Simulation summary

* WSiC2 (P3m1): PBE heat of formation 0.21 eV/atom
* Sc3InBN5 (I4mm): PBEsol calculated band gap 0.00 eV
* Fe2NCl (C2): PBEsol mean density of states in a window of roughly ±0.2 eV centred on EF 0.815 states/eV per atom, average Fermi velocity 1.434 10⁵ m/s, DOS spin polarization near EF -40.74 %, max. atomic spin moment ms 1.631 Bohr magnetons
* CoAuCu (P3m1), external pressure of 10 GPa: PBEsol V/N 12.7 A^3/atom